Computed values

compound & method & remark & result \\
\hline
carbon monofluoride/HfSSe bilayer & r2SCAN+rVV10 & - & interface binding energy 13.2 meV Å⁻²; interlayer separation 3.10 Å; potential step due to the interface dipole -0.0621 eV \\
corundum-type alumina(01$\bar{1}$2) with a nickel monoaluminide (110) overlayer & r2SCAN+rVV10 & this method failed a lab check: a work of adhesion's change between two substrates & ideal work of separation 1.20 J/m^2; adhesion work (no more than twice the surface energy of the metal) 1.20 J/m^2; wetting angle 113 degrees \\